Computed values

1. Mg6Ag5Sn (C2/m), neutral silver vacancy defect (site 3 of 3), supercell of 24 atoms: AM05 D(E) averaged from about 0.4 eV below to about 0.4 eV above E_F 0.303 states/eV per atom
2. Ti3Ni (Imm2), Al substituting for Ni, 20% Al: r²SCAN+rVV10 D(E) averaged from about 0.4 eV below to about 0.4 eV above E_F 1.066 states/eV per atom
3. Hf2CoSi2 (C2/m): r²SCAN+SOC D(E) averaged from about 0.4 eV below to about 0.4 eV above E_F 0.558 states/eV per atom
4. Mo5Pt4 (I4/mmm), neutral Pt vacancy, 27-atom cell: SG4 D(E) averaged from about 0.4 eV below to about 0.4 eV above E_F 0.873 states/eV per atom
5. Mg3Y3AgCuZn (P3), In substituting for Zn, 1 in 6: HSE06 hybrid DFT D(E) averaged from about 0.4 eV below to about 0.4 eV above E_F 0.665 states/eV per atom
6. Nb5WC3N3 (P3m1), neutral carbon vacancy defect (site 1 of 3), supercell of 48 atoms: HSE06 hybrid DFT D(E) averaged from about 0.4 eV below to about 0.4 eV above E_F 0.271 states/eV per atom
7. Ag2ZnF5 (Cmcm): DFT (PBEsol) D(E) averaged from about 0.4 eV below to about 0.4 eV above E_F 0.483 states/eV per atom
8. Zr3TiNb2N6 (P1): BLYP D(E) averaged from about 0.4 eV below to about 0.4 eV above E_F 0.383 states/eV per atom
9. Zr2PdAl3 (R-3m): DFT-LDA D(E) averaged from about 0.4 eV below to about 0.4 eV above E_F 0.867 states/eV per atom
10. TiMo2Al8 (Cm), Ta substituting for Ti, 1 in 5: DFT (PBEsol) D(E) averaged from about 0.4 eV below to about 0.4 eV above E_F 0.423 states/eV per atom
11. W2V2S5Se3 (P3m1), phosphorus substituting for sulfur (site 1 of 5), P doping level: 20%: DFT-LDA D(E) averaged from about 0.4 eV below to about 0.4 eV above E_F 0.420 states/eV per atom, spin polarization around the Fermi energy -5.27 %, total spin magnetic moment of the cell 0.574 μ_B, largest local magnetic moment (spin contribution) 0.646 μ_B
12. Y8SiAs4S3 (R-3m): SOGGA D(E) averaged from about 0.4 eV below to about 0.4 eV above E_F 0.246 states/eV per atom
13. SrAg2Al5 (Immm): r²SCAN+SOC D(E) averaged from about 0.4 eV below to about 0.4 eV above E_F 0.275 states/eV per atom
14. MgAgF4 (P21/c), neutral Ag vacancy, 24-atom cell: rev-vdW-DF2 D(E) averaged from about 0.4 eV below to about 0.4 eV above E_F 0.331 states/eV per atom
15. Ti3Cu (Pm-3m), tungsten substituting for titanium, site fraction 1/24: AM05 D(E) averaged from about 0.4 eV below to about 0.4 eV above E_F 1.423 states/eV per atom
16. Fe2CoAl (Pmmm), zinc substituting for aluminum, site fraction 1/8: vdW-DF2 D(E) averaged from about 0.4 eV below to about 0.4 eV above E_F 0.794 states/eV per atom, spin polarization around the Fermi energy -22.03 %, total spin magnetic moment of the cell 38.83 μ_B, largest local magnetic moment (spin contribution) 2.428 μ_B
17. Co6SiGe2 (P-62m), antimony substituting for germanium, site fraction 1/6: DFT (PBEsol) D(E) averaged from about 0.4 eV below to about 0.4 eV above E_F 1.246 states/eV per atom, spin polarization around the Fermi energy -54.35 %, total spin magnetic moment of the cell 15.34 μ_B, largest local magnetic moment (spin contribution) 0.959 μ_B
18. VNi (Pnma): r²SCAN+rVV10 D(E) averaged from about 0.4 eV below to about 0.4 eV above E_F 0.954 states/eV per atom
19. NiAg11Sn4 (Pmm2), indium substituting for silver (site 1 of 7), site fraction 1/22: DFT (PBEsol) D(E) averaged from about 0.4 eV below to about 0.4 eV above E_F 0.334 states/eV per atom
20. silver indium diselenide (R-3m), silicon substituting for silver, site fraction 1/7: r2SCAN meta-GGA (remark: doubtful: the cell isn't fully relaxed) D(E) averaged from about 0.4 eV below to about 0.4 eV above E_F 0.134 states/eV per atom
21. IrAl2 (P31m), Zn substituting for Al (13-fold site), 1 in 36: HISS D(E) averaged from about 0.4 eV below to about 0.4 eV above E_F 0.194 states/eV per atom
22. Sn2Pt3S2Se8 (P3m1), tellurium substituting for sulfur (next to 3 Pt), site fraction 1/6: HSE06+D3(BJ) D(E) averaged from about 0.4 eV below to about 0.4 eV above E_F 0.100 states/eV per atom
23. La2InGa4Al3 (P-4m2): r2SCAN meta-GGA D(E) averaged from about 0.4 eV below to about 0.4 eV above E_F 0.405 states/eV per atom
24. HfZr2Ag (P4/mmm): r²SCAN+rVV10 D(E) averaged from about 0.4 eV below to about 0.4 eV above E_F 0.823 states/eV per atom